Calculated properties

compound	system	theory	remark	core-level Y 3d5/2 binding-energy shift (relative to the substrate's own line) [eV]
hydroxylated bixbyite Y$_2$O$_3$(111) substrate with 3.1 × 10¹⁴ bridging OH groups/cm²	surface Y atom (bonded to 5 O, and to O of the adsorbate; 1.5 Å below the adsorbate-free surface's top heavy atom) beside reacted EtOH (split into C2H5O (on Y) and H (on O)), coverage 0.52 per nm²	HSE06 ΔSCF on r2SCAN+rVV10 geometries	its lab check passed, but had no case like this; other products may be lower; less sure for a transition metal in a compound	0.19